When Hf3ZrMn2GaSb2 in Amm2 is calculated with DFT (PBEsol) (remark: not the ground state), the Poisson's ratio (Voigt–Reuss–Hill average) is 0.389, the v_L (polycrystal) is 3.680 km/s, the transverse elastic wave velocity in the polycrystal is 1.572 km/s and the Debye characteristic temperature from elastic data is 195.5 K.